Simulation summary

## cubic calcium fluoride (Fm-3m), Zn atom occupying a Ca lattice site
DFT (r2SCAN) results
remark: this charge state isn't settled
nearest-neighbor Zn-F distance (charge state +1): 2.05 Å
displacement of Zn from the lattice site in charge state +1: 0.32 Å